DFT results

C at the Σ3 (110) twist grain boundary in bcc Mo, interstitial, 1.19 solute atoms per nm² | r2SCAN + Landauer transport (remark: this method missed its lab check on pure metals' clean boundaries; may not be converged) | increase in resistance-area product over the clean boundary: 0.037 fΩ m² | AR: 0.797 fΩ m² | mean reflection coefficient for electrons: 48.0 % | Landauer G/A: 0.6021 ×10¹⁵ S/m²
low-density amorphous InGaZnO4 (5.53 g/cm³), Ga atom (bonded to 4 O; 2.26 Å from the defect) at interstitial H (charge -1; as a hydroxyl; nearest metals Ga at 2.3 Å, Zn at 2.4 Å, Zn at 2.7 Å, Ga at 2.8 Å and In at 2.9 Å) | HSE06 on r2SCAN geometries (remark: such values missed their lab check; a learned potential made the glass; metals trap two of the electrons, and in HSE06 such forms are almost never as stable as charge +1) | ⁷¹Ga NMR quadrupolar coupling parameter C_Q: 22.2 MHz
α-quartz silica in P3221, (F_O–Al_Si) defect complex, charge -1, spin 1/2, about C1 symmetry, nucleus: O with 1 Si at 1.57 Å and 1 Al at 1.72 Å, 3.76 Å from the atom with the most spin | PBEsol on HSE06 geometries (remark: this charge is never the stable one) | ¹⁷O A_iso: -7.84 MHz | electron–nuclear dipolar coupling constant T for ¹⁷O (A∥ = A_iso + 2T): -1.65 MHz | CQ(¹⁷O): -3.66 MHz | spin-up minus spin-down electron count in the atom's Voronoi cell: 0.015 electrons
oxygen vacancy (V_O) close to the interface between amorphous HfO2 and amorphous InGa3Zn2O8, interface 1, depth 3.4 Å into a-HfO2, 4 hafnium neighbors | HSE06 (remark: one site in one model; shallow levels aren't counted; a lower structure may be missing) | stable charge state q for any EF in the a-InGa3Zn2O8 gap: 2 e
cyclo[CCH(O)CHCHCHCH]* → cyclo[CCCH(O)CHCHCH]* + H* on Ru(10-11) | r2SCAN+rVV10//rev-vdW-DF2 (remark: the same calculation in rev-vdW-DF2 missed its lab check) | forward activation barrier from the adsorbed reactant: 0.50 eV
amorphous oxide with a metal composition of In:Ga:Zn = 4:1:1, Ga atom (bonded to 5 O; 3.56 Å from the defect) at interstitial H (charge -1; as H on metal; nearest metals In at 1.8 Å, In at 2.5 Å, In at 2.9 Å, Zn at 3.3 Å and Zn at 3.5 Å) | HSE06 on r2SCAN geometries (remark: such values missed their lab check; a learned potential made the glass; usually not the lowest form at this charge; includes a lasting rearrangement of the glass) | ⁷¹Ga NMR quadrupolar coupling parameter C_Q: 15.1 MHz
wurtzite zinc oxide in P63mc, Zr_Zn center, defect charge +2, concentration 1e20 cm⁻³, carrier-phonon scattering not included | HSE06 (partly with r2SCAN force constants) + T-matrix and Boltzmann transport (remark: the same calculation in r2SCAN missed its lab check on dopants that give free carriers; the defect's scattering is probably a little low; the change in the bonds probably reaches beyond the atoms calculated; the longest shear waves are probably too slow) | avg. phonon-defect scattering rate (ΔIFC only, f = 0.5 THz): 0.48 ns⁻¹ | avg. phonon-defect scattering rate (ΔIFC only, f = 1 THz): 5.6 ns⁻¹
Si0.5Ge0.5(100)-(2×1) with the dangling bond of every dimer atom saturated by one H, surface Si atom (bonded to Si and 2 Ge, and to C of the adsorbate; level with the adsorbate-free surface's top heavy atom) beside reacted C2H4 (turned into C2H5 (with H from the slab, on Si)), adsorbed at an areal density of 0.82/nm² | r2SCAN ΔSCF on r2SCAN+rVV10 geometries (remark: one random arrangement of the alloy; other products may be lower) | Si 2p3/2 XPS peak position on a binding-energy scale zeroed at the adsorbate-free surface's vacuum level and calibrated with one measured line: 104.12 eV | silicon 2p3/2 core-electron binding energy shift (ΔCEBE) from the same level in the substrate: 0.17 eV | initial-state component of the Si 2p3/2 binding energy shift with respect to the substrate line: -0.05 eV | final-state contribution to the Si 2p3/2 core-level shift relative to the substrate peak: 0.22 eV
Bi:Hf0.5Zr0.5O2 in the non-polar Pbcn phase, with Bi on 12.5% of cation sites and compensating V_O on 3.12% of O sites, relaxed lattice parameters and positions (zero stress), one Hf14Zr14Bi4O62 SQS, no configurational averaging | r2SCAN+rVV10 (remark: not checked against measurements) | shortest edge length of the pseudo-cubic unit cell: 5.020 angstrom | intermediate pseudocubic lattice parameter: 5.221 angstrom | length of the longest pseudocubic cell edge: 5.654 angstrom
otherwise clean 2×1-reconstructed Ge(001) with the first atom's dimer partner replaced by one As atom, reaction Cl* + H* → HCl(g) (recombinative desorption) at neighbouring atoms of two dimers in one row (Ge-Cl and Ge-H), periodic surface cell, 2.56 nm² | HSE06-D3(BJ)//r2SCAN+rVV10 (remark: not checked against measurements) | E_rxn to fully separated products: 2.01 eV
clean Co(0001) surface, reaction Ru(EtCp)2 → Ru(EtCp)* + EtCp* (Ru(EtCp)2 = bis(ethylcyclopentadienyl)ruthenium) at a full inhibitor layer of butanal (bound by butanal → C4H7O* + ½ H2; 6.1 per nm²), A = 1.47 nm², P = 10 Pa | transition-state theory on rev-vdW-DF2//r2SCAN+rVV10 (remark: not checked against measurements; a structure isn't fully relaxed; a surface atom is drawn up, over an unknown barrier; from a constrained structure, not a true saddle; the top may be a constrained point on the way into the layer; with estimated vibrations) | decadic logarithm of the rate coefficient in s⁻¹ for reaction out of the adsorbed state at 250 °C: -32.8
Ge3PdSr in I4mm, r2SCAN-optimized geometry | HSE06 + Boltzmann transport with a constant relaxation time (remark: the same calculation in r2SCAN missed its lab check on Hall coefficients for a constant mean free path; a component's sign depends on the scattering that is assumed) | ordinary Hall effect (OHE) coefficient in a weak a-axis magnetic field at 295 K (negative for electrons): 1.83 ×10⁻¹⁰ m³/C | normal Hall coefficient at 295 K in a weak magnetic field parallel to c (negative for n-type conduction): 3.45 ×10⁻¹⁰ m³/C | ordinary ⟨RH⟩ (295 K, B → 0, orientation average): 2.37 ×10⁻¹⁰ m³/C
diamond cubic Si in Fd-3m, interstitial Pt, charge +1, spin 1/2, about C2h symmetry, nucleus: Si with 4 Si at 2.32 to 2.37 Å, 3.91 Å from the atom with the most spin, mean of 4 alike | r2SCAN on HSE06 geometries (remark: probably depends on the cell's size; the isotropic part lacks core polarization) | isotropic hyperfine constant a(²⁹Si): -2.77 MHz | anisotropic HF interaction constant b for ²⁹Si (defined by A∥ = a + 2b): -2.25 MHz
a-In-Zn-O (cation ratio In:Zn = 1:1), Zn atom (bonded to 5 O at 1.94 to 2.48 Å), no defects, quench #4 | r2SCAN with semicore states (remark: such values missed their lab check; a learned potential made the glass) | ⁶⁷Zn quadrupolar coupling constant C_Q: 17.4 MHz
β-Si3N4(0001) with 6.0 NH2/nm² and 6.0 NH/nm², band of the wag of NH2 bonded to Hf and Si (the lower in wavenumber of 2 such; one mode per cell) at the reacting site after the step N-HfCl3* + NH3 → N-HfCl2(NH2)* + HCl (earlier: HfCl4 binds at N-H and loses Cl as HCl), supercell cross-section 1.5 nm² | rev-vdW-DF2 (remark: not checked against measurements; the product may have lower forms) | absolute IR intensity A per cell (E-field perpendicular to the surface): 47 km/mol
gaseous V(NH2)⁺, quartet, cation of: amidovanadium | ωB97X-D3(BJ) | distance between V and N: 1.821 angstrom
(CH3)3CNH2 adsorbed on Si-terminated tetragonal MoSi2(112) | RPBE//rev-vdW-DF2 (remark: the same calculation in rev-vdW-DF2 missed its lab check) | E_ads (negative if bound): -0.55 eV | formation energy (gas-phase references: CH4, NH3, H2): 2.78 eV
m-Hf0.5Zr0.5O2 (010) slab in vacuum (P21/c, 6 cation layers), Hf and Zr occupying alternate planes, -3% equibiaxial strain, adsorbate-free | r2SCAN+rVV10 (remark: not checked against measurements) | average bond length of 2-fold coordinated O at the surface with the higher vacuum level: 1.96 angstrom | mean Bader charge on O atoms coordinated to 2 cations on the higher-vacuum-level face: -1.23 e | average bond length of 4-fold coordinated O at the surface with the higher vacuum level: 2.20 angstrom | mean Bader charge on O atoms coordinated to 4 cations on the higher-vacuum-level face: -1.36 e
the aqueous equilibrium [ZrF(OH)3(H2O)2] + HF ⇌ [ZrF2(OH)2(H2O)2] + H2O | r2SCAN-D4/SMD//B3LYP-D4 with 12 explicit outer waters (remark: not checked against measurements, and ωB97M-V/SMD's mean absolute error on binding constants is 1.8 log units) | log K at 25 °C: 7.5
rock salt scandium arsenide, r2SCAN-optimized geometry | LAK | ballistic conductance per unit area across the (001) plane: 0.128 ×10¹⁵ S/m² | ballistic conductance per unit area across the (110) plane: 0.131 ×10¹⁵ S/m² | ballistic conductance per unit area across the (111) plane: 0.133 ×10¹⁵ S/m²
gaseous TaF(OH)⁺, cation of: fluoro(hydroxo)tantalum | ωB97M-V//ωB97X-D3(BJ) | ground-state spin multiplicity (2S + 1): 3
amorphous HfO2 with 6.7×10¹⁴ OH/cm², reaction CF3COOH → O2CCF3* + H*, A = 1.19 nm², P = 10 Pa | transition-state theory on optB88-vdW//r2SCAN+rVV10 (remark: r2SCAN+rVV10 missed its lab check on sticking probabilities; no saddle was found; one patch of a glass that a learned potential made; other bonds change too; the product can fall back, so it assumes a further step that takes 1 s) | log₁₀ of the net reaction rate per surface site (s⁻¹) at 150 °C, side reactions ignored: 4.3 | log₁₀ of the net reaction rate per surface site (s⁻¹) at 250 °C, side reactions ignored: 1.6 | log₁₀ of the net reaction rate per surface site (s⁻¹) at 350 °C, side reactions ignored: -0.9 | log₁₀ of the net reaction rate per surface site (s⁻¹) at 450 °C, side reactions ignored: -2.7
amorphous In-Ga-Zn oxide (In:Ga:Zn = 2:1:1), Ga atom (bonded to 4 O at 1.87 to 1.93 Å), defect-free, quenched sample 3 | HSE06 on r2SCAN geometries (remark: such values missed their lab check; a learned potential made the glass) | ⁷¹Ga NMR quadrupolar coupling parameter C_Q: 27.3 MHz
amorphous oxide with a metal composition of In:Ga:Zn = 1:2:1, O atom (bonded to 1 In and 2 Ga; 1.43 Å from the defect) at an O vacancy holding two H (charge +2; as one H on metal and a hydroxyl; the missing O was bonded to 1 Ga and 3 Zn; nearest metals Zn at 1.8 Å, Zn at 1.9 Å, Zn at 2.1 Å, Ga at 2.4 Å and In at 3.4 Å) | r²SCAN (remark: not checked against measurements; a learned potential made the glass; without the cell's charged background, about 0.2 eV higher per unit of positive charge; with the core hole its sign may differ) | O 1s binding energy shift without final-state effects, relative to the O average in the defect-free film: 0.46 eV | initial-state O 1s core-level binding energy shift relative to the same atom in the defect-free structure: 1.30 eV